r2SCAN+rVV10 predicts that Tl2CaMgBr6 [R-3] has a conduction-band effective mass parallel to the ab plane of 0.98 mₑ and an electron effective mass along the c axis of 0.45 mₑ.